DFT results

EuB2O3F2 in Pmn2_1, No. 31 / r2SCAN (remark: the magnetic order is undecided) / max. atomic moment 6.82 μ_B / saturation magnetisation μ_0M_s 1.05 T / energy advantage of parallel spin alignment over the best alternative arrangement 0.0 meV per magnetic atom
LiMo2S4F in R3m / r²SCAN+rVV10 / rigidity modulus 35 GPa / elastic modulus 86 GPa